DFT results

When Ta2AsP (P-6m2) (+3% uniaxial strain along [11-20]) is calculated with DFT-PBE, the lowest optical phonon at the zone centre (negative if imaginary) is 146.8 cm⁻¹. We ran PET-MAD-S 1.6 (machine-learned potential) on trigonal Te (under biaxial strain of +0.5% in the (0001) plane) and found that its lowest optical phonon at the zone centre (negative if imaginary) is 84.10 cm⁻¹. When Sc2InN3 (I4/mmm, tetragonal) (uniaxial strain ∥ [001]: -2.25%) is calculated with DFT (LDA), the lowest optical phonon at the zone centre (negative if imaginary) is 130.2 cm⁻¹. When rock-salt InSb (Fm-3m) (-1% uniaxial strain along [111]) is calculated with DFT-PBEsol, the lowest optical phonon at the zone centre (negative if imaginary) is 108.2 cm⁻¹. When Cd3ZnS3Se (R3m, rhombohedral) (under biaxial strain of +1.6% in the (10-10) plane) is calculated with Stillinger-Weber (force field), the lowest optical phonon at the zone centre (negative if imaginary) is 117.6 cm⁻¹. We ran SevenNet-l3i5 (machine-learned potential) on HfTi2N3 (P-3m1) and found that its lowest optical phonon at the zone centre (negative if imaginary) is 123.9 cm⁻¹. We ran DFT-PBE on ZrO2 (I41/amd) (on the lattice of TiO2) and found that its lowest optical phonon at the zone centre (negative if imaginary) is -197.4 cm⁻¹, its mean electronic relative permittivity is 4.512, its long-wavelength refractive index (mean over directions) is 2.124 and its birefringence (extraordinary less ordinary index) is -0.104. Experiment gives unstrained ZrO2 (phase not stated) an electronic permittivity of 4.8 (refractive index squared), a refractive index of 2.1 (at 633 nm) and a size of the birefringence of 0.07. When Hg4Zn2Se3Te3 (Pm, monoclinic) is calculated with Stillinger-Weber (force field), the lowest optical phonon at the zone centre (negative if imaginary) is 34.95 cm⁻¹. We ran DFT-PBEsol on GeSiC2 (P3m1) (+2% biaxial strain in the (0001) plane) and found that its lowest optical phonon at the zone centre (negative if imaginary) is 132.5 cm⁻¹ and its mean electronic relative permittivity is 7.726. We ran DFT-PBEsol on Pb3ZrHf2O9 (Cm, monoclinic) and found that its lowest optical phonon at the zone centre (negative if imaginary) is 33.39 cm⁻¹. When Si3Ge5 (P-43m, cubic) (under biaxial strain of -0.5% in the (001) plane) is calculated with CHGNet 0.3.0 (machine-learned potential), the lowest optical phonon at the zone centre (negative if imaginary) is 42.09 cm⁻¹. When LaAlTa2O8 (C2, monoclinic) is calculated with MACE-MPA-0 (machine-learned potential), the lowest optical phonon at the zone centre (negative if imaginary) is 82.74 cm⁻¹. We ran PET-OMat-S (machine-learned potential) on NiCuZn2 (Pmmm, orthorhombic) (under biaxial strain of -1.2% in the (010) plane) and found that its lowest optical phonon at the zone centre (negative if imaginary) is 124.3 cm⁻¹. When ZnCd3S2Se2 (P3m1, trigonal) is calculated with DFT-PBEsol, the lowest optical phonon at the zone centre (negative if imaginary) is 29.86 cm⁻¹. We ran PET-OMat-S (machine-learned potential) on NiPdSi (F-43m, cubic) and found that its lowest optical phonon at the zone centre (negative if imaginary) is 206.6 cm⁻¹. We ran MACE-MPA-0 (machine-learned potential) on VCr2Sn (Ama2) and found that its lowest optical phonon at the zone centre (negative if imaginary) is -32.40 cm⁻¹. We ran DFT-PBE on LiScF4 (R-3m) and found that its lowest optical phonon at the zone centre (negative if imaginary) is 109.6 cm⁻¹. When Sn2Pd3Ge (R-3m, rhombohedral) is calculated with SevenNet-0 (machine-learned potential), the lowest optical phonon at the zone centre (negative if imaginary) is -55.58 cm⁻¹. When wurtzite InAs (P63mc, hexagonal) (under biaxial strain of +0.5% in the (0001) plane) is calculated with GFN1-xTB (tight binding), the lowest optical phonon at the zone centre (negative if imaginary) is 15.71 cm⁻¹. We ran DFT-PBE on cubic perovskite PbSnO3 and found that its lowest optical phonon at the zone centre (negative if imaginary) is -117.6 cm⁻¹. We ran SevenNet-l3i5 (machine-learned potential) on EuSiSb2 (P3m1, trigonal) (remark: doubtful: it relaxed to a cell whose proportions differ from the given one's by over 8%) and found that its lowest optical phonon at the zone centre (negative if imaginary) is 28.24 cm⁻¹. We ran DFT-PBEsol on GaAlAsSb (Pmm2, orthorhombic) and found that its lowest optical phonon at the zone centre (negative if imaginary) is 64.26 cm⁻¹. We ran PBE+D3(BJ) on WMoO4 (P-6m2, hexagonal) (uniaxial [1-100] strain of +1%, laterally clamped) and found that its lowest optical phonon at the zone centre (negative if imaginary) is 23.44 cm⁻¹. We ran DFT-r2SCAN on LiBaAs (P-6m2, hexagonal) (under biaxial strain of +2.4% in the (0001) plane) (remark: doubtful) and found that its lowest optical phonon at the zone centre (negative if imaginary) is 77.68 cm⁻¹. We ran DFT-PBE on Ga3PAs2 (Cm, monoclinic) (uniaxial strain ∥ [010]: +1%) and found that its lowest optical phonon at the zone centre (negative if imaginary) is 65.10 cm⁻¹. We ran CHGNet 0.3.0 (machine-learned potential) on CoZn (P-6m2, hexagonal) and found that its lowest optical phonon at the zone centre (negative if imaginary) is 105.3 cm⁻¹. When NaLi2F3 (Immm, orthorhombic) (at 3 GPa) is calculated with DFT-PBEsol, the lowest optical phonon at the zone centre (negative if imaginary) is 33.32 cm⁻¹ and the mean electronic relative permittivity is 2.020. When La2PbSnS6 (I4/m, tetragonal) is calculated with MACE-MPA-0 (machine-learned potential), the lowest optical phonon at the zone centre (negative if imaginary) is -129.5 cm⁻¹. When Y2ZrO5 (Cmcm, orthorhombic) is calculated with MACE-MPA-0 (machine-learned potential), the lowest optical phonon at the zone centre (negative if imaginary) is 87.76 cm⁻¹. When HgZnSeTe (R3m, rhombohedral) (uniaxial strain ∥ [11-20]: +2%) is calculated with Stillinger-Weber (force field), the lowest optical phonon at the zone centre (negative if imaginary) is 56.01 cm⁻¹. When ScGaN2 (R-3m, rhombohedral) (ε_biax = +1% in the (0001) plane, all other strains zero) is calculated with DFT-PBE, the lowest optical phonon at the zone centre (negative if imaginary) is 117.3 cm⁻¹ and the mean electronic relative permittivity is 9.223. We ran PET-OMat-S (machine-learned potential) on SnCdHgSe3 (P3m1, trigonal) and found that its lowest optical phonon at the zone centre (negative if imaginary) is 10.73 cm⁻¹.